Formula, Case, Method, Result
otherwise H-covered Si(001) with a (2×1) reconstruction, "reaction SiH2Cl2(g) → SiH2Cl* + Cl* (dissociative adsorption) at neighbouring atoms of two dimers in one row (bare Si and bare Si), surface supercell of 2.36 nm²", r2SCAN+rVV10, "d_Si-Si (new bond, final state) 2.35 Å; d(Cl-Si) of the new bond, product 2.09 Å"
"stepped 4H-SiC(0001) surface with bilayer steps, H-terminated except at the reaction site", "reaction SiH3* + H* → SiH2* + H2(g) (elimination from an adsorbed fragment; the group's H leaves with the other site's H, and its Si atom bonds to that site) at an atom of a step's edge and the lower terrace's nearest (C-SiH3 and Si-H), surface supercell of 2.62 nm²", r2SCAN+rVV10, "d_Si-Si (new bond, final state) 2.50 Å"